{"formula": "bare TiN(100)", "case": "surface Ti atom (bonded to 5 N, and to Br of the adsorbate; level with the adsorbate-free surface's top heavy atom; one of 4 alike) beside intact adsorbed SiBr4, coverage 0.86 per nm²", "xc": "RPBE ΔSCF on r²SCAN+rVV10 geometries", "remark": "its lab check passed, but had no case like this; partly dissociated, with a bond stretched by over 18%; its calibration, in a metal, may not carry over; at best metastable, as a reacted form is lower", "Ti 2p3/2 BE (vs. EF, one-point calibration to experiment) [eV]": 454.91}
{"formula": "hydroxylated anatase TiO₂(001) surface (4.7 terminal OH/nm²)", "case": "surface Ti atom (bonded to 5 O, and to F of the adsorbate; 1.6 Å below the adsorbate-free surface's top heavy atom; one of 2 alike) beside intact adsorbed ClF3, coverage = 0.78/nm2", "xc": "HSE06 ΔSCF on r²SCAN+rVV10 geometries", "remark": "its lab check passed, but had no case like this; the real surface's full reconstruction is left out; partly dissociated, with a bond stretched by over 18%; its calibration, in a metal, may not carry over; less sure for a transition metal in a compound", "EB(Ti 2p3/2) (adsorbate-free surface E_vac = 0, calibrated to one experimental line) [eV]": 463.94}
{"formula": "hydroxylated (0001) surface of α-Al₂O₃ with a bridging OH density of 15.3 nm⁻²", "case": "Ti atom (bonded to 4 O, and to O of the surface) of intact adsorbed Ti(OEt)4, coverage = 0.73/nm2", "xc": "PBEsol ΔSCF on r²SCAN+rVV10 geometries", "remark": "its lab check passed, but had no case like this; its calibration, in a metal, may not carry over; less sure, as electrons probably drifted into a level that the hole pulls down; less sure for a transition metal in a compound", "EB(Ti 2p3/2) (adsorbate-free surface E_vac = 0, calibrated to one experimental line) [eV]": 461.75}
{"formula": "metal-insulator-metal stack of monoclinic (010) HfO₂ with (001) TiN electrodes and an additional oxygen dose of 3.7 × 10¹⁴ atoms/cm²", "case": "Ti atom (bonded to 5 N at 2.02 to 2.21 Å and 1 H at 2.10 Å; bonded to the added H; in the electrode's outer plane) at H on O's site (2.0 Å into the monoclinic HfO2(010) from the electrode's outer plane) in a stack", "xc": "r²SCAN ΔSCF", "remark": "atoms' shifts narrowly missed their lab check; one small model of the interface", "Ti 2p3/2 core-electron binding energy (CEBE) from the Fermi level, with one-line calibration to experiment [eV]": 455.27, "shift in the titanium 2p binding energy from its average in the interior of the electrode in the structure without the defect [eV]": 0.30}
{"formula": "TiN(001)–monoclinic ZrO₂(010)–TiN(001) sandwich structure", "case": "Ti atom (bonded to 5 N at 2.02 to 2.19 Å and 1 Cl at 2.54 Å; bonded to the added Cl; in the electrode's outer plane) at Cl on O's site (2.3 Å into the monoclinic ZrO2(010) from the electrode's outer plane) in a stack", "xc": "PBEsol ΔSCF on r²SCAN geometries", "remark": "atoms' shifts narrowly missed their lab check; one small model of the interface; the stack has a lower, rebuilt form; includes a wider rearrangement of the stack; the stack's own moments are left out", "Ti 2p3/2 core-electron binding energy (CEBE) from the Fermi level, with one-line calibration to experiment [eV]": 455.39, "shift in the titanium 2p binding energy from its average in the interior of the electrode in the structure without the defect [eV]": -0.16, "Ti 2p ΔBE (initial-state part, ref. mean BE inside the electrode without the defect) [eV]": -0.15, "core-hole relaxation part of the Ti 2p chemical shift with respect to the average line inside the electrode in the pristine structure [eV]": -0.01}
{"formula": "bare (0001)-oriented titanium surface", "case": "surface Ti atom (bonded to 9 Ti, and to F, O and 2 C of the adsorbate; 0.1 Å above the adsorbate-free surface's top heavy atom) beside reacted hexafluoroacetylacetone (enol) (split into C5HF4O2 (on Ti), 2 × F (on Ti) and H (on Ti)), coverage = 0.84/nm2", "xc": "PBEsol ΔSCF on r²SCAN+rVV10 geometries", "remark": "its lab check passed, but had no case like this; other products may be lower", "Ti 2p3/2 BE (vs. EF, one-point calibration to experiment) [eV]": 454.02, "Ti 2p3/2 core-level shift with respect to the substrate line [eV]": 0.28}
{"formula": "a-HfO₂/a-SiO₂ between TiN(001) electrodes with 1.7 extra O atoms per nm²", "case": "Ti atom (bonded to 5 N at 2.05 to 2.25 Å and 1 Si at 2.87 Å; 1.9 Å from the defect's centre; in the electrode's outer plane against the amorphous SiO2) at an O vacancy (2.0 Å into the amorphous SiO2 from the electrode's outer plane) in a stack", "xc": "PBEsol ΔSCF on r²SCAN geometries", "remark": "atoms' shifts narrowly missed their lab check; one small model of the interface; the stack has a lower, rebuilt form", "Ti 2p3/2 core-electron binding energy (CEBE) from the Fermi level, with one-line calibration to experiment [eV]": 455.85, "shift in the titanium 2p binding energy from its average in the interior of the electrode in the structure without the defect [eV]": 0.28, "Ti 2p ΔBE (initial-state part, ref. mean BE inside the electrode without the defect) [eV]": 0.34, "core-hole relaxation part of the Ti 2p chemical shift with respect to the average line inside the electrode in the pristine structure [eV]": -0.06}
{"formula": "bare, unpassivated (001) surface of the C54 polymorph of TiSi₂", "case": "surface Ti atom (bonded to H and 8 Si, and to C of the adsorbate; level with the adsorbate-free surface's top heavy atom; one of 2 alike) beside intact adsorbed Ti(OiPr)4, coverage = 0.64/nm2", "xc": "r²SCAN ΔSCF on r²SCAN+rVV10 geometries", "remark": "its lab check passed, but had no case like this; the thin slab distorts; the surface is metastable, as it has a lower form; its calibration, in a metal, may not carry over", "Ti 2p3/2 BE (vs. EF, one-point calibration to experiment) [eV]": 453.79}